Simulation summary

crystal, symmetry, case, theory, remark, result
aqueous [Pd(C₃H₄N₂)(OH)(H₂O)₂]⁺ ion, -, "square planar, singlet, ligand bound by 1 ring N, protonated at ring N; ligand, in any protonation state: pyrazole", B3LYP-D4/C-PCM with no outer waters, -, highest harmonic vibrational frequency 3795 cm-1
gas-phase ion-pair formation e⁻ + SiH(OMe)2 → SiH(OMe)⁻ + OCH3⁺ (rearranged) + e⁻, -, -, CCSD(T)//ωB97X-D3(BJ), not checked against measurements, "E_th (thermochemical, 0 K) 10.12 eV"
H_i in a-In-Zn-O (In:Zn = 1:2), -, site-averaged value, DD-PBE0, "a learned potential made the glass; leaves out levels buried in the valence band, so may be too shallow; some of its traps are shallow in r2SCAN, and may ionise in a larger cell", "occupied Kohn-Sham level of H relative to the CBM, charge state -1 -2.25 eV"
α-cristobalite SiO₂(101) with 4.9 Q3 silanols (single Si-OH) per nm², -, "reaction O-HfCl(OH)2* + H2O → O-Hf(OH)3* + HCl (co-reactant's ligand exchange; following O-H* + HfCl4 → O-HfCl3* + HCl and then O-HfCl3* + H2O → O-HfCl2(OH)* + HCl and then O-HfCl2(OH)* + H2O → O-HfCl(OH)2* + HCl; the grafted Hf is bonded to one O and one OH of the surface), surface cell area 1.63 nm²", r2SCAN+rVV10, the saddle may be that of another motion, net charge of the reacting Hf atom from Bader analysis of the transition state 2.72 e; net charge of the reacting Cl atom from Bader analysis of the transition state -0.48 e; net charge of the reacting O atom from Bader analysis of the transition state -1.25 e; net charge of the reacting H atom from Bader analysis of the transition state 0.42 e
a-InGaZnO₄ at a low density of 5.53 g/cm³, -, "In atom (bonded to 5 O; 3.92 Å from the defect) at an O vacancy holding one H (charge +1; as H on metal; the missing O was bonded to 1 Ga and 3 Zn; nearest metals Ga at 1.9 Å, Zn at 2.1 Å, Zn at 2.7 Å, Zn at 3.3 Å and Zn at 3.4 Å)", HSE06 on r2SCAN geometries, "such values missed their lab check, which had only other elements; a learned potential made the glass", ¹¹⁵In quadrupolar coupling constant C_Q 341 MHz
elementary step SiH₂Br* → SiH₂* + Br* on Si-terminated MoSi₂(101̄1) (hexagonal phase), -, -, RPBE//rev-vdW-DF2, -, activation energy from the adsorbed reactant 0.07 eV
silicon dangling bond back-bonded to three nitrogen atoms near the interface of Si₃N₄ on polar GaN faces, -, "5.1 Å into the amorphous Si3N4 from interface 2, the N face, (000-1), of GaN against Si3N4, total charge 0, reaction: among the atoms of Si-H + NH3, a step that breaks Si-H, Si-H and N-H and forms Si-H, Si-H and H-N", HSE06, one path at one site in one model; a more direct path may be much lower; not checked against measurements, TS energy vs. isolated neutral passivated site + NH₃(g) 2.58 eV
rutile SnO2, P42/mnm, "Cd on Sn's site, in the growth that favours it most, with chemical potentials relative to the elements of -1.52 eV for Cd and -3.41 eV for Sn", r2SCAN with HSE06 band edges, not checked against measurements, "E_f(q = 0, E_F = E_VBM) 4.01 eV; E_f(q = -1, E_F = E_VBM) 5.33 eV; E_f(q = -2, E_F = E_VBM) 7.12 eV; E_form (E_F at midgap) 3.91 eV"
extra Mo atom in amorphous phosphosilicate with eight Si per P, -, "q = +2, E_F = E_g/2 above the VBM, average of the lowest-energy sites of all cells", r2SCAN+rVV10 on r2SCAN geometries, not checked against measurements; the glass is a bond-switching model, solution energy referenced to bulk Mo 4.14 eV; solution energy referenced to the isolated Mo atom -1.85 eV
Ru(0001) (clean surface), -, "reaction MoO2Cl2 → MoO2Cl2* (between the inhibitors) at a full inhibitor layer of butanethiol (bound by BuSH → C4H9S* + ½ H2; 5.7 per nm²), less one molecule per cell,, 1.57 nm² periodic slab, gas held at 10 Pa", transition-state theory on optB88-vdW//r2SCAN+rVV10, "not checked against measurements; from a constrained structure, not a true saddle; the top may be a constrained point on the way into the layer; with estimated vibrations", log10(k_−1/s⁻¹) for the reverse step at 400 °C -2.9; log10 of the probability of reaction per gas-surface collision at 400 °C -1.6
non-crystalline In–Ga–Zn oxide with [In]:[Ga]:[Zn] = 1:3:6, -, "Zn atom (bonded to 3 O; to 4 O without the defect; 2.01 Å from the defect) at an O vacancy (charge 0; the missing O was bonded to 1 Ga and 3 Zn; nearest metals Zn at 1.4 Å, Zn at 1.6 Å, Zn at 2.0 Å, Ga at 2.5 Å and Zn at 2.9 Å)", HSE06 on r2SCAN geometries, such values missed their lab check; a learned potential made the glass, QCC C_Q for Zn-67 -11.0 MHz
"loss of one H atom from adsorbed CH₂C(N)NH₂ to the Ni/Si-terminated NiSi(111) surface, leaving CH₂C(N)NH* and H*", -, -, rev-vdW-DF2, not checked against measurements, ΔE of reaction with adsorbates at infinite separation -0.37 eV
"Si(110), with one H on each top Si atom", -, "etch step (*Si)(*SiH)SiF2 + HF(g) + H2O(g) → (*Si)SiF3 + *SiH2 + H2O(g) (HF breaking the Si-Si chain bond, with H2O as the proton's relay; once the site has reacted with 1 HF), 1.25 nm² cell", transition-state theory on HSE06-D3(BJ)//r2SCAN+rVV10 with a CCSD(T) cluster correction, r2SCAN+rVV10 missed its lab check on barriers; a lower path may exist, log base 10 of the per-second reaction rate constant of the adsorbed species at 25 °C -15.4; log base 10 of the per-second reaction rate constant of the adsorbed species at 250 °C -4.2; log base 10 of the per-second reaction rate constant of the adsorbed species at 600 °C 1.8
gaseous YCl3⁺, -, "doublet, cation of: yttrium trichloride", ωB97X-D3(BJ), -, shortest centre–ligand Y–Cl bond distance 2.345 angstrom; longest Y–Cl distance from the central atom to a ligand 2.497 angstrom; smallest Cl–Y–Cl valence angle 64 deg; maximum Cl–Y–Cl valence angle 116 deg
"polar o-HfO₂ (Pca2_1) with a cation sublattice that is 12.5% Mo and 6.25% vacant, the vacancies compensating the Mo", -, "stress-free, Hf₂₆Mo₄O₆₄ SQS supercell, one configuration", r2SCAN+rVV10, -, mean Born charge of molybdenum 6.01 e; mean Born charge of hafnium 5.31 e; mean Born charge of oxygen -2.53 e
4H-silicon carbide, #186, "Cd_Si, at a hexagonal (h) Si lattice site, total spin moment 2 μB in the 0 charge state and 1 μB in the -1 charge state", r2SCAN, such values missed their lab check, "relaxation energy in charge state 0, from the equilibrium geometry of charge state -1 0.23 eV; HR factor, q = 0, starting at the q = -1 geometry 3.9; effective vibrational energy ħΩ of the charge 0 state along the 0/-1 configuration coordinate 46 meV; relaxation energy in charge state -1, from the equilibrium geometry of charge state 0 0.24 eV; HR factor, q = -1, starting at the q = 0 geometry 3.6; effective vibrational energy ħΩ of the charge -1 state along the 0/-1 configuration coordinate 52 meV"